Simulation summary

Compound & Space group & Theory & Remark & Enthalpy of mixing ΔH$_{mix}$ from the P63/mmc end members ThAl$_{3}$ and LuAl$_{3}$ [meV/atom] \\
\hline
Al$_{6}$ThLu & P$\bar{6}$m2, No. 187 & r2SCAN+SOC & doubtful & 19.61 \\